Computed values

[r²SCAN+rVV10] C8H10Cu2F4N4O2 [#14]: electron density of states mass = 8.7 m_e, effective density of conduction states at 300 K = 6.4e+20 per cm³, distance to the next conduction band of its spin = 0.00 eV, hole mass = 6.9 m_e, hole density of states mass = 11 m_e, effective density of valence states at 300 K = 8.8e+20 per cm³
[r²SCAN+U] ZrGeMoO6 [#102]: electron density of states mass = 14 m_e, effective density of conduction states at 300 K = 1.3e+21 per cm³, distance to the next conduction band of its spin = 0.00 eV, hole mass = 10 m_e, hole density of states mass = 16 m_e, effective density of valence states at 300 K = 1.6e+21 per cm³
[r²SCAN+rVV10] neodymium diselenide [#14]: electron density of states mass = 0.38 m_e, effective density of conduction states at 300 K = 5.8e+18 per cm³, distance to the next conduction band = 0.89 eV, hole mass = 0.19 m_e, hole density of states mass = 1.7 m_e, effective density of valence states at 300 K = 5.5e+19 per cm³
[r2SCAN] Na3LiTeO5 [#2]: electron density of states mass = 0.50 m_e, effective density of conduction states at 300 K = 8.7e+18 per cm³, distance to the next conduction band = 1.53 eV, hole mass = 9.6 m_e, hole density of states mass = 16 m_e, effective density of valence states at 300 K = 1.6e+21 per cm³
[r2SCAN] CsAgTcF6 [#163]: electron density of states mass = 25 m_e, effective density of conduction states at 300 K = 3.2e+21 per cm³, distance to the next conduction band of its spin = 0.00 eV, hole density of states mass = 25 m_e, effective density of valence states at 300 K = 3.2e+21 per cm³, distance to the next valence band of its spin = 0.00 eV
[r2SCAN] Ba2MnS3F2 [#62]: electron density of states mass = 6.5 m_e, effective density of conduction states at 300 K = 4.1e+20 per cm³, distance to the next conduction band of its spin = 0.00 eV, distance to the conduction bottom of the other spin = 1.03 eV, hole mass = 5.6 m_e, hole density of states mass = 5.9 m_e
[r²SCAN+rVV10] cadmium antimonide [#61]: electron density of states mass = 0.65 m_e, effective density of conduction states at 300 K = 1.3e+19 per cm³, distance to the next conduction band = 0.28 eV, hole mass = 0.23 m_e, hole density of states mass = 0.44 m_e, effective density of valence states at 300 K = 7.4e+18 per cm³; vs measured: hole mass 0.1 m_e (300 K)
[r2SCAN] NaAc2OsO6 [#14]: electron density of states mass = 3.9 m_e, effective density of conduction states at 300 K = 1.9e+20 per cm³, distance to the next conduction band of its spin = 0.07 eV, hole mass = 4.1 m_e, hole density of states mass = 4.6 m_e, effective density of valence states at 300 K = 2.4e+20 per cm³
[r2SCAN] Mg2ZnF6 [#58]: electron density of states mass = 0.56 m_e, effective density of conduction states at 300 K = 1e+19 per cm³, distance to the next conduction band = 1.85 eV, hole mass = 11 m_e, hole density of states mass = 18 m_e, effective density of valence states at 300 K = 2e+21 per cm³
[r2SCAN] AcCuPuO6 [#5]: electron density of states mass = 18 m_e, effective density of conduction states at 300 K = 1.8e+21 per cm³, distance to the next conduction band of its spin = 0.10 eV, hole mass = 7.0 m_e, hole density of states mass = 11 m_e, effective density of valence states at 300 K = 9.6e+20 per cm³
[r2SCAN] strontium pyrovanadate [#36]: electron density of states mass = 7.0 m_e, effective density of conduction states at 300 K = 4.6e+20 per cm³, distance to the next conduction band = 0.00 eV, hole mass = 2.8 m_e, hole density of states mass = 8.1 m_e, effective density of valence states at 300 K = 5.8e+20 per cm³
[r²SCAN+rVV10] Rb4MgCd3Cl12 [#229]: electron density of states mass = 0.32 m_e, effective density of conduction states at 300 K = 4.5e+18 per cm³, distance to the next conduction band = 2.86 eV, hole mass = 0.87 m_e, hole density of states mass = 0.80 m_e, effective density of valence states at 300 K = 1.8e+19 per cm³
[r2SCAN] Rb2ZnF6 [Fm-3m]: electron density of states mass = 5.2 m_e, effective density of conduction states at 300 K = 3e+20 per cm³, distance to the next conduction band of its spin = 0.08 eV, hole mass = 14 m_e, hole density of states mass = 12 m_e, effective density of valence states at 300 K = 1e+21 per cm³
[r²SCAN+rVV10] C5H13ClN2O2S [P21/m]: electron density of states mass = 1.1 m_e, effective density of conduction states at 300 K = 3e+19 per cm³, distance to the next conduction band = 0.47 eV, hole mass = 4.2 m_e, hole density of states mass = 9.1 m_e, effective density of valence states at 300 K = 6.9e+20 per cm³
[r2SCAN] Na3PdH5 [#127]: electron density of states mass = 1.0 m_e, effective density of conduction states at 300 K = 2.6e+19 per cm³, distance to the next conduction band = 0.00 eV, hole mass = 1.1 m_e, hole density of states mass = 1.2 m_e, effective density of valence states at 300 K = 3.1e+19 per cm³
[r2SCAN] CaSbO2Cl [#63]: electron density of states mass = 1.4 m_e, effective density of conduction states at 300 K = 4.3e+19 per cm³, distance to the next conduction band = 0.45 eV, hole mass = 2.1 m_e, hole density of states mass = 8.4 m_e, effective density of valence states at 300 K = 6.1e+20 per cm³
[r2SCAN] SrHfV2O8 [#12]: electron density of states mass = 1.5 m_e, effective density of conduction states at 300 K = 4.6e+19 per cm³, distance to the next conduction band = 0.36 eV, hole mass = 2.4 m_e, hole density of states mass = 3.2 m_e, effective density of valence states at 300 K = 1.4e+20 per cm³
[r²SCAN+rVV10] C6H16N6O10Zn [#15]: electron density of states mass = 6.5 m_e, effective density of conduction states at 300 K = 4.2e+20 per cm³, distance to the next conduction band = 0.00 eV, hole mass = 38 m_e, hole density of states mass = 16 m_e, effective density of valence states at 300 K = 1.7e+21 per cm³
[r2SCAN] chopinite Mg3(PO4)2 [P21/c]: electron density of states mass = 0.46 m_e, effective density of conduction states at 300 K = 7.7e+18 per cm³, distance to the next conduction band = 1.96 eV, hole mass = 3.8 m_e, hole density of states mass = 3.8 m_e, effective density of valence states at 300 K = 1.8e+20 per cm³
[r²SCAN+rVV10] RbK5Cl6 [#12]: electron density of states mass = 0.44 m_e, effective density of conduction states at 300 K = 7.4e+18 per cm³, distance to the next conduction band = 1.92 eV, hole mass = 3.7 m_e, hole density of states mass = 6.8 m_e, effective density of valence states at 300 K = 4.5e+20 per cm³
[r²SCAN+rVV10] C20H34N4O4S2 [#2]: electron density of states mass = 1.9 m_e, effective density of conduction states at 300 K = 6.4e+19 per cm³, distance to the next conduction band = 0.58 eV, hole mass = 13 m_e, hole density of states mass = 13 m_e, effective density of valence states at 300 K = 1.1e+21 per cm³
[r2SCAN] NaPb2NpO6 [#14]: electron density of states mass = 25 m_e, effective density of conduction states at 300 K = 3.1e+21 per cm³, distance to the next conduction band = 0.00 eV, hole mass = 2.3 m_e, hole density of states mass = 6.1 m_e, effective density of valence states at 300 K = 3.7e+20 per cm³
[r²SCAN+U] Ba7MnFe6F34 [#12]: electron density of states mass = 20 m_e, effective density of conduction states at 300 K = 2.2e+21 per cm³, distance to the next conduction band of its spin = 0.00 eV, distance to the conduction bottom of the other spin = 0.10 eV, hole density of states mass = 13 m_e, effective density of valence states at 300 K = 1.2e+21 per cm³
[r²SCAN+rVV10] C12H13NO4 [#2]: electron density of states mass = 2.5 m_e, effective density of conduction states at 300 K = 1e+20 per cm³, distance to the next conduction band = 0.17 eV, hole mass = 3.7 m_e, hole density of states mass = 5.5 m_e, effective density of valence states at 300 K = 3.2e+20 per cm³
[r2SCAN] Sr3IrO6 [#14]: electron density of states mass = 2.0 m_e, effective density of conduction states at 300 K = 6.9e+19 per cm³, distance to the next conduction band of its spin = 0.22 eV, hole mass = 4.5 m_e, hole density of states mass = 5.3 m_e, effective density of valence states at 300 K = 3.1e+20 per cm³
[r²SCAN+rVV10] C32H24N2O2 [#5]: electron density of states mass = 6.2 m_e, effective density of conduction states at 300 K = 3.9e+20 per cm³, distance to the next conduction band = 0.29 eV, hole mass = 6.7 m_e, hole density of states mass = 6.0 m_e, effective density of valence states at 300 K = 3.7e+20 per cm³
[r2SCAN] CsAlTiO4 [#44]: electron density of states mass = 22 m_e, effective density of conduction states at 300 K = 2.6e+21 per cm³, distance to the next conduction band = 0.00 eV, hole mass = 10 m_e, hole density of states mass = 13 m_e, effective density of valence states at 300 K = 1.2e+21 per cm³
[r2SCAN] perovskite potassium copper fluoride [#140]: electron density of states mass = 7.9 m_e, effective density of conduction states at 300 K = 5.6e+20 per cm³, distance to the next conduction band of its spin = 0.00 eV, hole mass = 3.2 m_e, hole density of states mass = 11 m_e, effective density of valence states at 300 K = 9.4e+20 per cm³
[r²SCAN+rVV10] SrLaCuTeSe2 [#63]: electron density of states mass = 0.91 m_e, effective density of conduction states at 300 K = 2.2e+19 per cm³, distance to the next conduction band = 0.24 eV, hole mass = 0.74 m_e, hole density of states mass = 1.7 m_e, effective density of valence states at 300 K = 5.3e+19 per cm³
[r²SCAN+U+rVV10] MoBr2Cl3 [P-1]: electron density of states mass = 3.1 m_e, effective density of conduction states at 300 K = 1.4e+20 per cm³, distance to the next conduction band of its spin = 0.07 eV, distance to the conduction bottom of the other spin = 1.13 eV, hole mass = 3.1 m_e, hole density of states mass = 3.2 m_e
[r²SCAN+U] Na2CaWF8 [#47]: electron density of states mass = 3.8 m_e, effective density of conduction states at 300 K = 1.9e+20 per cm³, distance to the next conduction band of its spin = 1.42 eV, distance to the conduction bottom of the other spin = 0.73 eV, hole mass = 6.8 m_e, hole density of states mass = 4.6 m_e
[r²SCAN+U] Mg2CoV2O8 [#64]: electron density of states mass = 6.7 m_e, effective density of conduction states at 300 K = 4.3e+20 per cm³, distance to the next conduction band of its spin = 0.00 eV, distance to the conduction bottom of the other spin = 0.01 eV, hole mass = 3.7 m_e, hole density of states mass = 3.4 m_e